Simulation summary

Q: What does r²SCAN+U give for YCu3Cr4O12 (Im-3) (temperature: 900)?
A: The r2SCAN+U BTE 4ph share of heat-carrying phonon scattering at T = 900 K is 15.4 %.